r2SCAN+rVV10 gives the etch step (*Si)(*SiH)2Si(NH2) + H2O(g) → (*Si)(*SiH)Si(NH2)(OH) + *SiH2 (H2O breaking the Si-Si chain bond) on Si(110):H (1 H per top Si) (1.25 nm² supercell) a Si-O distance at the transition state (a bond that the reaction forms) of 1.88 Å, a Si-H distance at the transition state (a bond that the reaction forms) of 1.70 Å, a scissile O–H bond length in the transition structure of 1.39 angstrom, a TS bond distance of the Si–Si bond cleaved in the reaction of 2.73 angstrom and a lower bound on the imaginary frequency of the transition state of 978 cm⁻¹.